Calculated properties

At the DFT (r2SCAN) level, the (001) face of HgAg2GeSe4 in #121 shows a VBM depth below vacuum of 5.22 eV.
According to DFT (r2SCAN), the (010) face of Ca4AsCl5 in #65 has a VBM depth below vacuum of 4.14 eV.
At the DFT (r2SCAN) level, the (10-1) face of Sr2SiS4 in #11 shows a VBM depth below vacuum of 4.74 eV.
At the DFT (r2SCAN) level, the (210) surface of zinc-blende GeSi in F-43m shows a VBM depth below vacuum of 4.83 eV.
At the DFT (r2SCAN) level, the (100) face of AlAgGeTe4 in #82 shows a VBM depth below vacuum of 4.93 eV.
At the DFT (r2SCAN) level, the (110) face of AlLiGeS4 in #82 shows a VBM depth below vacuum of 6.86 eV.
At the r2SCAN+D4 level, the (001) face of trichlorotriazine in #15 shows a VBM depth below vacuum of 7.43 eV.
According to r2SCAN+rVV10, the (20-1) face of Bi2Ba2O2Te3 in #12 has a VBM depth below vacuum of 5.13 eV.
According to DFT (r2SCAN), the (110) face of half-Heusler CoZrSb in #216 (no spin) has a VBM depth below vacuum of 4.03 eV.
At the r2SCAN+U level, the (100) face of hafnium vanadate in #205 shows a VBM depth below vacuum of 8.79 eV.
At the r2SCAN+rVV10 level, the (11-2) face of AsSeS in #12 shows a VBM depth below vacuum of 5.33 eV.
At the DFT (r2SCAN) level, the (001) face of AlGaZnO4 in #74 shows a VBM depth below vacuum of 6.58 eV.
According to DFT (r2SCAN), the (110) face of chalcopyrite LISe has a VBM depth below vacuum of 6.22 eV.
At the DFT (r2SCAN) level, the (100) surface of rock-salt LaN in Fm-3m shows a VBM depth below vacuum of 2.97 eV.
According to r2SCAN+rVV10, the (11-20) face of ZnCdTeSe in #160 has a VBM depth below vacuum of 5.67 eV.
According to r2SCAN+rVV10, the (10-1) face of Sb4As2Se3 in #12 has a VBM depth below vacuum of 4.74 eV.
At the DFT (r2SCAN) level, the (201) face of MnLi2H4 in #65 shows a VBM depth below vacuum of 2.91 eV.
According to r2SCAN+rVV10, the (001) surface of anti-Ruddlesden-Popper Ba4Sb2O in I4/mmm has a VBM depth below vacuum of 3.09 eV.
According to r2SCAN+rVV10, the (01-12) surface of CuNbF6 in R-3 has a VBM depth below vacuum of 5.54 eV.
At the r2SCAN+rVV10 level, the (010) surface of SF6 in C2/m shows a VBM depth below vacuum of 10.60 eV.
At the r2SCAN+rVV10 level, the (010) surface of GaAlTe3 in Cc shows a VBM depth below vacuum of 5.16 eV.
At the r2SCAN+rVV10 level, the (110) face of BiCa3P in #221 shows a VBM depth below vacuum of 2.63 eV.
At the r2SCAN+rVV10 level, the (100) face of sodium tetrathioarsenate in #217 shows a VBM depth below vacuum of 6.27 eV.
According to DFT (r2SCAN), the (010) surface of SrLaMgRuO6 in Pc has a VBM depth below vacuum of 5.09 eV.